Compound  Symmetry  System  Functional  Result
C15 TaCo₂  -  titanium replacing cobalt (Ti_Co), 25% Ti  PBEsol+DMFT  largest lasting moment of a d shell in the paramagnet 0.159 μB; largest instantaneous moment of a d shell 1.615 μB
LaCrS3  Pnma  (010) surface, 5.7 Å film  r²SCAN+rVV10  ionization energy 5.22 eV
Sr₂Cu₃O₅  Cmmm  rubidium replacing strontium (Rb_Sr), 1 in 8  r2SCAN  density of states within about 0.4 eV of the Fermi level 0.265 states/eV per atom
Ag₂GeSiS₄ (110)  Pmn2₁  10.3 Å film  TASK  computed smallest direct gap 2.772 eV